First-principles data

Q: What does r2SCAN ΔSCF give for a Zn atom (neighbours O at 1.93, 1.97, 2.09 and 2.19 Å; H at 1.82 Å; nearest metal In at 2.95 Å; 1.82 Å from the defect) at interstitial H (charge -1; as H on metal; nearest metals Zn at 1.8 Å, In at 2.0 Å, In at 2.4 Å, Ga at 2.7 Å and Ga at 2.7 Å) in amorphous InGaZnO4 quenched at 3 K/ps (remark: not checked against measurements; a learned potential made the glass; usually not the lowest form at this charge; without the cell's charged background, about 0.2 eV higher per unit of positive charge)?
A: The core-level Zn 2p binding-energy shift (relative to its element's mean in the defect-free film) is -0.25 eV.

Q: What does LAK ΔSCF on r2SCAN geometries give for a Zn atom (neighbours O at 1.98, 2.02, 2.03, 2.10 and 2.25 Å; nearest metal Zn at 2.92 Å) in amorphous In-Ga-Zn-O (In:Ga:Zn = 5:1:6) (defect-free, quenched sample 1) (remark: not checked against measurements; a learned potential made the glass)?
A: The core-level Zn 2p binding-energy shift (relative to its element's mean in the defect-free film) is -0.19 eV.

Q: What does r2SCAN ΔSCF on HSE06 geometries give for a Zn atom (bonded to 5 O at 1.90 to 2.16 Å; 6.9 Å into the amorphous In3GaZn2O8 from the interface) in a stack of a-HfO2-coated a-In3GaZn2O8 (remark: atoms' shifts narrowly missed their lab check; one small model of the interface)?
A: The core-level Zn 2p binding-energy shift (relative to the mean line inside the amorphous In3GaZn2O8) is -0.18 eV.

Task: estimate the HSE06 ΔSCF on r2SCAN geometries result for a Zn atom (neighbours O at 1.90, 2.04, 2.08, 2.12 and 2.19 Å; nearest metal Ga at 2.73 Å) in amorphous In-Ga-Zn-O (In:Ga:Zn = 1:1:2) (defect-free, quenched sample 4) (remark: not checked against measurements; a learned potential made the glass).
Answer: core-level Zn 2p binding-energy shift (relative to its element's mean in the defect-free film) -0.14 eV